DFT results

Formula	Space group	Functional	V/N [A^3/atom]
TiRhZn	P-3m1, no. 164	DFT-r2SCAN	14.4
ScTe₂	Cmcm, no. 63	r2SCAN+rVV10	29.7
Rb₂InBr₃	C2/c, no. 15	r2SCAN+rVV10	38.0
Ca₂YTaO₆	Pc, no. 7	DFT-r2SCAN	13.0
Na₂CdMnBr₆	R3, no. 146	r2SCAN+U+rVV10	27.4
Ba2HfNbN4	P4mm	DFT-r2SCAN	17.5
Na₆GaAs₃	P-1, no. 2	DFT-r2SCAN	24.4
Ce₄N₂Te₃	C2/m, no. 12	r2SCAN+rVV10	27.1